DFT results

Calculations on Ta2Co12P7 (P-6) with DFT-r2SCAN yield a volume magnetization μ_0M of 0.46 T and a Fermi-level spin polarization of 49 %.
With r2SCAN+rVV10, we obtain for monoclinic C5H6N2O3 (P21/c, No. 14) a C 2p orbital occupancy per atom of 2.5, an occupied C 2p band center relative to the valence band maximum of -5.07 eV, a H 1s orbital occupancy per atom of 0.6, an occupied H 1s band center relative to the valence band maximum of -6.28 eV, an O 2p orbital occupancy per atom of 4.8 and an occupied O 2p band center relative to the valence band maximum of -3.20 eV.
With r2SCAN shifted to the HSE06 gap, we obtain for cubic yttrium scandium aluminum garnet (Ia-3d, No. 230) a photon energy at which the direct absorption coefficient reaches 10 μm⁻¹ of 7.22 eV, a direct-transition absorption coefficient α(589 nm) of 0.00 per μm and a maximum theoretical PV efficiency for a 0.5-micrometer-thick absorber (direct absorption only) of 0.0 %.
Calculations on orthorhombic actinium copper thorium nitride (AcCuTh2N4) (Cmcm, No. 63) with r2SCAN shifted to the HSE06 gap yield a calculated absorption threshold measured from the band-gap energy of 0.36 eV, a photon energy at which the direct absorption coefficient reaches 10 μm⁻¹ of 3.23 eV, a direct-transition absorption coefficient α(589 nm) of 0.73 per μm and a maximum theoretical PV efficiency for a 0.5-micrometer-thick absorber (direct absorption only) of 18.1 %.
Calculations on K3NiCl6 (P4/mnc) with r2SCAN+U+rVV10 yield a ΔH_f of -1.58 eV/atom.
Calculations on rhombohedral lithium platinum silicide (Li4Pt3Si) (R32, No. 155) with DFT-r2SCAN yield a Re(ε) at 633 nm of 0.44 and an imaginary part of the relative permittivity at 633 nm of 16.
With DFT-r2SCAN, we obtain for monoclinic intermetallic Sc2Fe2In (C2/m, No. 12) a Re(ε) at 633 nm of 1.3 and an imaginary part of the relative permittivity at 633 nm of 20.
Calculations on NiGeF6 (P-31c) with r2SCAN+U shifted to the HSE06 gap yield a zero-frequency electronic refractive index of 1.50, an ion-clamped dielectric constant of 2.26, an index of refraction n for 589 nm light of 1.51, a long-wavelength birefringence of 0.004, an optical anisotropy Δn (589 nm) of 0.005 and an Abbe number V_d of 82.
With DFT-r2SCAN, we obtain for tetragonal intermetallic YNi4Sn6 (I-42m, No. 121) an abs. cross section per particle volume (small sphere in water, 400–700 nm) of 13 μm²/μm³ and an abs. cross section per particle volume (small sphere in water, 700–1350 nm) of 6.4 μm²/μm³.
With DFT-r2SCAN, we obtain for hexagonal magnesium manganese arsenide (MgMn6As4) (P-6m2, No. 187) a compression modulus of 66 GPa.
Calculations on tetragonal intermetallic BaRuSn4 (I4/mcm, No. 140) with DFT-r2SCAN yield an unscreened free-carrier plasma energy ħω_p of 1.71 eV, a minimum unscreened plasma energy over polarizations of 1.56 eV, an energy of the lowest plasmon mode of 12.47 eV, a solar absorptivity of the opaque material of 54 %, a luminous transmittance of a 10 nm thick film of 38 % and a spectral width of the hyperbolic regime of 0.00 eV.
With DFT-r2SCAN, we obtain for Ba2Au2Al6Si3 (I4mm) an average interband ε₂ between 800 and 2500 nm of 37.
With DFT-r2SCAN, we obtain for monoclinic scandium nickel phosphide (ScNi3P2) (C2/m, No. 12) an abs. cross section per particle volume (small sphere in water, 400–700 nm) of 16 μm²/μm³ and an abs. cross section per particle volume (small sphere in water, 700–1350 nm) of 5.8 μm²/μm³.
With DFT-r2SCAN, we obtain for orthorhombic intermetallic Ba3Au3Zn2 (Cmcm, No. 63) a NN Au–Zn separation of 2.66 Å, a NN Ba–Au separation of 3.31 Å and a NN Ba–Zn separation of 3.43 Å.
With r2SCAN+rVV10 shifted to the HSE06 gap, we obtain for monoclinic cesium praseodymium zirconium selenide (Cs2Pr2ZrSe6) (C2/m, No. 12) a refractive index n for 589 nm light polarised normal to (001) of 2.40, a refractive index n along [100] at λ = 589 nm of 2.70 and a refractive index for 589 nm light polarised parallel to the b-axis of 2.72.
With DFT-r2SCAN, we obtain for Ba2Mg2SnSi (P4mm) a density of electronic states at ε_F of 0.087 per eV per atom.
Calculations on tetragonal Sr2BeSi2O7 (P-421m, No. 113) with DFT-r2SCAN yield a VB1–VB2 splitting of 0.00 eV.
With DFT-r2SCAN, we obtain for monoclinic NaLiHSiB3O8 (P21/c, No. 14) a VB1–VB2 splitting of 0.00 eV.
With DFT-r2SCAN, we obtain for hexagonal intermetallic HfMnGa (P63/mmc, No. 194) an unscreened free-carrier plasma energy ħω_p of 2.30 eV, an energy of the lowest plasmon mode of 16.38 eV, a solar absorptivity of the opaque material of 44 %, a luminous transmittance of a 10 nm thick film of 24 % and an average interband ε₂ between 800 and 2500 nm of 38.
With r2SCAN+U, we obtain for monoclinic cesium potassium vanadium fluoride (Cs3K2VF9) (C2/m, No. 12) a m*_DOS (electrons) of 21 m_e, an effective DOS N_c (T = 300 K) of 2.5e+21 per cm³, an energy offset of the next same-spin conduction band of 0.00 eV, a separation between E_c↑ and E_c↓ of 0.72 eV, a hole DOS effective mass of 16 m_e and an effective density of states at the valence band edge at 300 K of 1.6e+21 per cm³.
Calculations on rhombohedral Fr2AmTe3O12 (R-3m, No. 166) with DFT-r2SCAN yield a main component V_zz of the EFG tensor at Fr of -6.42 ×10²¹ V/m², an EFG asymmetry (Fr) of 0.00, a main component V_zz of the EFG tensor at Te of -18.3 ×10²¹ V/m² and an EFG asymmetry (Te) of 0.31.
Calculations on monoclinic silver gallium telluride (AgGa5Te8) (C2, No. 5) with r2SCAN+rVV10 yield an avg. Bader vol. (Ag) of 24.3 Å^3, an avg. Bader vol. (Ga) of 18.3 Å^3 and an avg. Bader vol. (Te) of 39.2 Å^3.
Calculations on triclinic C14H16N2O2S (P-1, No. 2) with r2SCAN+rVV10 yield a ΔH_f of -0.17 eV/atom.
With DFT-r2SCAN, we obtain for rhombohedral intermetallic Ta3Nb4Co6 (R-3m, No. 166) a magnetization M of 0.00 μB/atom.
Calculations on CsY(SO4)2 (P-3) with DFT-r2SCAN yield a Cs 5p orbital occupancy per atom of 6.0, an occupied Cs 5p band center relative to the valence band maximum of -5.28 eV, an Y 4d orbital occupancy per atom of 1.1, an occupied Y 4d band center relative to the valence band maximum of -4.00 eV, a S 3p orbital occupancy per atom of 1.2 and an occupied S 3p band center relative to the valence band maximum of -5.86 eV.
Calculations on hexagonal cesium rhenium hydride (Cs2ReH9) (P-62m, No. 189) with DFT-r2SCAN yield an effective mass of holes in the a–b plane of 26 m_e and an effective hole mass along the crystallographic c axis of 8.4 m_e.
Calculations on tetragonal NaBa4Ga2B8O18Br3 (P42nm, No. 102) with DFT-r2SCAN yield a m*_DOS (electrons) of 0.53 m_e, an effective DOS N_c (T = 300 K) of 9.7e+18 per cm³, an energy separation between the two lowest conduction bands of 0.44 eV, a m_h* of 0.97 m_e, a hole DOS effective mass of 5.4 m_e and an effective density of states at the valence band edge at 300 K of 3.1e+20 per cm³.
Calculations on LiMnO(PO4) (P-1) with r2SCAN+U yield a maximum integrated spin magnetization within an atomic sphere of 2.43 Bohr magnetons.
Calculations on monoclinic CrTeSe (P21/m, No. 11) with r2SCAN+rVV10 yield an avg. Bader vol. (Cr) of 11.0 Å^3, an avg. Bader vol. (Te) of 31.4 Å^3 and an avg. Bader vol. (Se) of 27.3 Å^3.
Calculations on triclinic barium hafnium oxide (BaHf15O31) (P1, No. 1) with r2SCAN+SOC yield a spin-splitting energy ΔE (VB) of 0.00 meV and a conduction-band spin splitting of 37 meV.
With DFT-r2SCAN, we obtain for D022 niobium trialuminide (I4/mmm, No. 139) a density of electronic states at ε_F of 0.13 per eV per atom.
With r2SCAN+U+rVV10, we obtain for PbCd2MnCl8 (P2/m) an average volume per atom of 25.4 A^3/atom.